crystal	case	method	remark	result
InP	defect pair of a phosphorus antisite on the indium site and a carbon atom occupying a phosphorus lattice site, charge -1, atom: In with 1 C at 2.32 Å and 3 P at 2.58 to 2.59 Å, 2.3 Å from the defect	PBEsol ΔSCF on r2SCAN geometries	such values missed their lab check, which had only other elements; one k-point can split like atoms by about 0.3 eV	EB(In 3d) − EB(In 3d, perfect crystal) -0.12 eV
non-crystalline In-Zn oxide of metal composition In:Zn = 2:1	In atom (neighbours O at 2.12, 2.13, 2.13 and 2.16 Å; H at 1.78 Å; nearest metal Zn at 3.03 Å; 1.78 Å from the defect) at an O vacancy holding one H (charge -1; as H on metal; the missing O was bonded to 3 In; nearest metals In at 1.9 Å, In at 2.0 Å, In at 2.7 Å, Zn at 3.0 Å and Zn at 3.1 Å)	r2SCAN ΔSCF	not checked against measurements; a learned potential made the glass; it may ionize in a larger cell; metals trap two of the electrons, and in HSE06 such forms are almost never as stable as charge +1; without the cell's charged background, about 0.2 eV higher per unit of positive charge	In 3d chemical shift in binding energy, referenced to the average of all In sites in the defect-free film 0.17 eV
non-crystalline In-Ga oxide of metal composition In:Ga = 2:1	In atom (with a share of the trapped electrons; neighbours O at 2.14, 2.20, 2.20 and 2.25 Å; nearest metal In at 3.13 Å; 1.84 Å from the defect) at an O vacancy (charge 0; the missing O was bonded to 4 In; nearest metals In at 1.8 Å, In at 1.9 Å, In at 2.4 Å, In at 2.5 Å and Ga at 3.5 Å)	r2SCAN ΔSCF	not checked against measurements; a learned potential made the glass	In 3d chemical shift in binding energy, referenced to the average of all In sites in the defect-free film -0.46 eV
GaN	defect pair of an indium atom occupying a gallium lattice site and a fluorine atom occupying a nitrogen lattice site, charge +2, atom: In with 3 N at 2.06 to 2.07 Å and 1 F at 2.27 Å, part of the defect	HSE06 ΔSCF on r2SCAN geometries	such values missed their lab check, which had only other elements	In 3d binding energy minus that of indium substituting for gallium in charge state 0 1.60 eV
amorphous indium gallium zinc oxide with an atomic ratio of In:Ga:Zn = 5:1:6	In atom (neighbours O at 2.00, 2.04, 2.06 and 2.18 Å; nearest metal In at 3.30 Å; 2.56 Å from the defect) at interstitial H (charge +1; as a hydroxyl; nearest metals Zn at 2.4 Å, Zn at 2.4 Å, In at 2.6 Å, Ga at 2.7 Å and In at 2.9 Å)	HSE06 ΔSCF on r2SCAN geometries	not checked against measurements; a learned potential made the glass; without the cell's charged background, about 0.2 eV higher per unit of positive charge	In 3d chemical shift in binding energy, referenced to the average of all In sites in the defect-free film 0.53 eV
amorphous In-Ga-Zn oxide (In:Ga:Zn = 1:3:2)	In atom (with a share of the trapped electrons; neighbours O at 2.12, 2.15, 2.21 and 2.23 Å; nearest metal In at 2.74 Å; 3.24 Å from the defect) at interstitial H (charge -1; as a hydroxyl; nearest metals Ga at 2.3 Å, Zn at 2.5 Å, Zn at 3.0 Å, In at 3.2 Å and Zn at 3.4 Å)	LAK ΔSCF on r2SCAN geometries	not checked against measurements; a learned potential made the glass; metals trap two of the electrons, and in HSE06 such forms are almost never as stable as charge +1; without the cell's charged background, about 0.2 eV higher per unit of positive charge	In 3d chemical shift in binding energy, referenced to the average of all In sites in the defect-free film -0.65 eV
non-crystalline In-Ga oxide of metal composition In:Ga = 1:2	In atom (neighbours O at 2.02, 2.07, 2.10, 2.20 and 2.30 Å; nearest metal Ga at 3.01 Å; 2.72 Å from the defect) at an O vacancy (charge +2; the missing O was bonded to 3 In and 1 Ga; nearest metals Ga at 2.3 Å, In at 2.3 Å, In at 2.4 Å, In at 2.7 Å and Ga at 2.9 Å)	LAK ΔSCF on r2SCAN geometries	not checked against measurements; a learned potential made the glass; without the cell's charged background, about 0.2 eV higher per unit of positive charge	In 3d chemical shift in binding energy, referenced to the average of all In sites in the defect-free film 0.02 eV
amorphous In-Ga-Zn oxide (In:Ga:Zn = 1:1:2)	In atom (with a share of the trapped electrons; neighbours O at 2.13, 2.18, 2.31, 2.39 and 2.46 Å; nearest metal Zn at 2.77 Å; 3.63 Å from the defect) at interstitial H (charge -1; as a hydroxyl; nearest metals Zn at 2.4 Å, Zn at 2.4 Å, Zn at 2.5 Å, Zn at 2.8 Å and In at 2.9 Å)	r2SCAN ΔSCF	not checked against measurements; a learned potential made the glass; it may ionize in a larger cell; metals trap two of the electrons, and in HSE06 such forms are almost never as stable as charge +1; includes a lasting rearrangement of the glass; without the cell's charged background, about 0.2 eV higher per unit of positive charge	In 3d chemical shift in binding energy, referenced to the average of all In sites in the defect-free film -1.03 eV